DD-PBE0 predicts that amorphous indium-tantalum oxide with a cation ratio of In:Ta = 5:1 (remark: a learned potential made the glass; not checked against measurements) has an electronic dielectric constant of 4.11.